At the r2SCAN level, a Ga atom (bonded to 4 O; 3.65 Å from the defect) at an O vacancy holding one H (charge -1; as H on metal; the missing O was bonded to 2 Ga and 1 Zn; nearest metals Zn at 1.5 Å, Ga at 1.7 Å, Ga at 2.1 Å, In at 3.3 Å and In at 3.8 Å) in low-density a-InGaZnO₄ model with ρ = 5.24 g·cm⁻³ (remark: such values missed their lab check; a learned potential made the glass; metals trap two of the electrons, and in HSE06 such forms are almost never as stable as charge +1) shows a C_Q (e²qQ/h) of ⁷¹Ga of 17.6 MHz and an EFG asymmetry parameter η of 0.56.